Computed values

crystal; system; functional; remark; Ga 2p3/2 core-electron binding energy (CEBE) from the adsorbate-free substrate's vacuum level on a scale anchored to one measured line [eV]
bare a-InGaZnO4 surface; "surface Ga atom (bonded to 4 O, and to O of the adsorbate; 1.6 Å below the adsorbate-free surface's top heavy atom) beside reacted H2O (split into OH (on Ga and In) and H (on O)), coverage = 0.86/nm2"; r²SCAN ΔSCF on r²SCAN+rVV10 geometries; "its lab check passed, but had no case like this; one small patch, and a learned potential made the glass; its calibration, in a metal, may not carry over; other products may be lower"; 1124.04